DFT results

When a neutral vacancy on the chlorine sublattice (V_Cl) (site 1 of 3) in protactinium pentachloride (C2/c) (supercell of 36 atoms) is calculated with rVV10, the average outward movement of the atoms coordinating the defect site is 0.310 angstrom and the largest displacement of a host atom is 0.835 angstrom.
When a neutral vacancy on the sodium sublattice (V_Na) in NaTh3 (Pm-3m) (supercell of 32 atoms) is calculated with r2SCAN, the average outward movement of the atoms coordinating the defect site is -0.071 angstrom and the largest displacement of a host atom is 0.071 angstrom.
We ran PBE on a neutral Si-on-Sn antisite (next to 1 Si and 3 Sn) in Sn2GeSi (R3m) (28-atom cell) and found that its average outward movement of the atoms coordinating the defect site is -0.188 angstrom and its largest displacement of a host atom is 0.203 angstrom.
When neutral lithium on the silicon site (Li_Si) in LiRh2Si2 (P4/mbm) (supercell of 30 atoms) is calculated with r2SCAN, the average outward movement of the atoms coordinating the defect site is 0.008 angstrom and the largest displacement of a host atom is 0.202 angstrom.
When a neutral vacancy on the niobium sublattice (V_Nb) in N2NbTa (P-6m2) (supercell of 36 atoms) is calculated with PBE, the average outward movement of the atoms coordinating the defect site is 0.105 angstrom and the largest displacement of a host atom is 0.158 angstrom.
When a neutral vacancy on the silicon sublattice (V_Si) (site 1 of 2) in GeO8Si3 (C2) (supercell of 24 atoms) is calculated with PBEsol, the average outward movement of the atoms coordinating the defect site is -0.243 angstrom and the largest displacement of a host atom is 0.908 angstrom.
We ran PBE on a neutral In vacancy in wurtzite InN (P63mc) (36-atom cell) and found that its average outward movement of the atoms coordinating the defect site is 0.248 angstrom and its largest displacement of a host atom is 0.311 angstrom.
When a neutral vacancy on the oxygen sublattice (V_O) (site 2 of 2) in Al2GaInO6 (R3) (supercell of 40 atoms) is calculated with PBEsol, the average outward movement of the atoms coordinating the defect site is 0.000 angstrom and the largest displacement of a host atom is 0.302 angstrom.
When a neutral vacancy on the manganese sublattice (V_Mn) in Mn2P2Sr (P-3m1) (supercell of 30 atoms) is calculated with PBEsol, the average outward movement of the atoms coordinating the defect site is 0.077 angstrom and the largest displacement of a host atom is 0.119 angstrom.
When a neutral vacancy on the tantalum sublattice (V_Ta) in Co6NbTa (Fm-3m) (supercell of 32 atoms) is calculated with PBEsol, the average outward movement of the atoms coordinating the defect site is -0.102 angstrom and the largest displacement of a host atom is 0.102 angstrom.
We ran r2SCAN on neutral ruthenium on the tantalum site (Ru_Ta) in Co2RuTa (P4/mmm) (supercell of 32 atoms) and found that its average outward movement of the atoms coordinating the defect site is -0.057 angstrom and its largest displacement of a host atom is 0.061 angstrom.
We ran PBE on a neutral vacancy on the magnesium sublattice (V_Mg) (4-fold site) in ClMg2P (P3m1) (supercell of 36 atoms) and found that its average outward movement of the atoms coordinating the defect site is 0.056 angstrom and its largest displacement of a host atom is 0.148 angstrom.
When neutral molybdenum on the vanadium site (Mo_V) in MoS2Te2V (P3m1) (supercell of 24 atoms) is calculated with PBE+D3(BJ), the average outward movement of the atoms coordinating the defect site is 0.047 angstrom and the largest displacement of a host atom is 0.048 angstrom.
We ran PBEsol on a neutral O vacancy (next to 3 Al and 1 Sc) in ScAl3O6 (Cm) (30-atom cell) and found that its average outward movement of the atoms coordinating the defect site is -0.077 angstrom and its largest displacement of a host atom is 0.258 angstrom.
We ran PBEsol on a neutral vacancy on the iridium sublattice (V_Ir) in IrO4Rh (Cmmm) (supercell of 24 atoms) and found that its average outward movement of the atoms coordinating the defect site is 0.095 angstrom and its largest displacement of a host atom is 0.128 angstrom.
When a neutral vacancy on the gold sublattice (V_Au) (next to 6 Au, 2 Pd and 4 Pt) in Au2PdPt (P2/m) (supercell of 32 atoms) is calculated with PBE, the average outward movement of the atoms coordinating the defect site is -0.057 angstrom and the largest displacement of a host atom is 0.094 angstrom.
When a neutral vacancy on the gallium sublattice (V_Ga) in AlGaIn2O4 (P-3m1) (supercell of 32 atoms) is calculated with PBEsol, the average outward movement of the atoms coordinating the defect site is 0.144 angstrom and the largest displacement of a host atom is 0.146 angstrom.
We ran PBE on neutral germanium on the carbon site (Ge_C) in CGeSi2 (R3m) (supercell of 28 atoms) and found that its average outward movement of the atoms coordinating the defect site is 0.324 angstrom and its largest displacement of a host atom is 0.426 angstrom.
We ran PBE on a neutral Y vacancy in YRuBi (F-43m) (24-atom cell) and found that its average outward movement of the atoms coordinating the defect site is -0.079 angstrom and its largest displacement of a host atom is 0.079 angstrom.
When a neutral vacancy on the nickel sublattice (V_Ni) in FeNi (R-3m) (supercell of 32 atoms) is calculated with PBE, the average outward movement of the atoms coordinating the defect site is -0.023 angstrom and the largest displacement of a host atom is 0.039 angstrom.
We ran PBEsol on a neutral vacancy on the gallium sublattice (V_Ga) (next to 1 P and 3 Sb) in Ga2PSb (R3m) (supercell of 32 atoms) and found that its average outward movement of the atoms coordinating the defect site is -0.366 angstrom and its largest displacement of a host atom is 0.423 angstrom.
When neutral titanium on the zirconium site (Ti_Zr) in HfN3TiZr (P3m1) (biaxially strained by +1.5% in the (0001) plane, cell of 24 atoms) is calculated with PBEsol, the average outward movement of the atoms coordinating the defect site is -0.050 angstrom and the largest displacement of a host atom is 0.064 angstrom.
We ran PBEsol on a neutral vacancy on the silver sublattice (V_Ag) (next to 1 S and 5 Se) in Ag4Bi4SSe7 (R3m) (supercell of 32 atoms) and found that its average outward movement of the atoms coordinating the defect site is 0.068 angstrom and its largest displacement of a host atom is 0.173 angstrom.
When a neutral Ag vacancy (site 4 of 4) in Ag6InSn (Pmm2) (32-atom cell) is calculated with PBE, the average outward movement of the atoms coordinating the defect site is -0.026 angstrom and the largest displacement of a host atom is 0.122 angstrom.
We ran PBE on a neutral vacancy on the platinum sublattice (V_Pt) in PtRb2S2 (Immm) (supercell of 35 atoms) and found that its average outward movement of the atoms coordinating the defect site is 0.325 angstrom and its largest displacement of a host atom is 0.378 angstrom.
When a neutral S vacancy (next to 1 Ti and 2 Zr) in ZrTiS4 (P21/m) (24-atom cell) is calculated with PBEsol, the average outward movement of the atoms coordinating the defect site is 0.287 angstrom and the largest displacement of a host atom is 0.476 angstrom.
We ran PBE+D3(BJ) on a neutral vacancy on the indium sublattice (V_In) (site 3 of 3) in GaIn3Se4 (P3m1) (supercell of 32 atoms) and found that its average outward movement of the atoms coordinating the defect site is -0.770 angstrom and its largest displacement of a host atom is 1.361 angstrom.
When a neutral vacancy on the boron sublattice (V_B) (site 3 of 3) in molybdenum diboride (P63/mmc) (supercell of 48 atoms) is calculated with PBE, the average outward movement of the atoms coordinating the defect site is -0.067 angstrom and the largest displacement of a host atom is 0.067 angstrom.
When neutral copper on the selenium site (Cu_Se) in stannite CuInSe4Zn2 (supercell of 32 atoms) is calculated with r2SCAN, the average outward movement of the atoms coordinating the defect site is -0.023 angstrom and the largest displacement of a host atom is 0.396 angstrom.
When a neutral vacancy on the magnesium sublattice (V_Mg) (site 6 of 6) in As3Mg6Sb (Cm) (supercell of 30 atoms) is calculated with r2SCAN, the average outward movement of the atoms coordinating the defect site is 0.061 angstrom and the largest displacement of a host atom is 0.491 angstrom.
We ran PBEsol on a neutral Si vacancy in tetragonal WSi2 (I4/mmm) (under -0.5% of biaxial strain in the (001) plane, 27-atom cell) and found that its average outward movement of the atoms coordinating the defect site is -0.017 angstrom and its largest displacement of a host atom is 0.133 angstrom.
When a neutral Nb-on-Lu antisite (site 2 of 2) in Lu2TaNbO8 (P2) (24-atom cell) is calculated with r2SCAN, the average outward movement of the atoms coordinating the defect site is -0.029 angstrom and the largest displacement of a host atom is 0.071 angstrom.